First-principles data

| Compound | Space group | System | measured | Method | Remark | Result |
|---|---|---|---|---|---|---|
| Cu3Au-type PtNi3 | - | at 2 GPa | PtNi3 (Cu3Au type, Pm-3m) at ambient pressure: saturation moment per atom = 0.415 μB (0 K, ordered state) | DFT (PBE) | - | net moment 0.60 μB/atom |
| Ga2SeS | P21/m | - | - | PBE+D3(BJ) | - | lowest optical phonon at the zone centre (negative if imaginary) 55.99 cm⁻¹ |
| damiaoite (PtIn2) | - | - | - | DFT (PBEsol) | without LO-TO splitting | top optical phonon 139 cm-1 |
| CoNiCu2 | Imm2, orthorhombic | -1.5% uniaxial strain along [001] | - | SevenNet-0 (machine-learned potential) | - | energy relative to the unstrained cell 1.269 meV/atom; uniaxial stress, positive in tension -2.391 GPa |
| Sc4IrPtGa2 | R-3m | +1.6% biaxial strain in the (0001) plane | - | DFT (PBEsol) | - | strain normal to the (0001) plane -1.156 % |
| KInS2 | R-3m, rhombohedral | - | - | DFT (PBEsol) | - | mean electron mass 0.21 m_e |
| Pb2ZrTiO6 | P4/mmm | - | - | SevenNet-0 (machine-learned potential) | without LO-TO splitting | top optical phonon 713 cm-1 |
| ordered CdS0.5Te0.5 | P3m1, trigonal | -0.5% uniaxial strain along [11-20] | - | PBE+D3 | - | energy relative to the unstrained cell 0.075 meV/atom; uniaxial stress, positive in tension -0.168 GPa |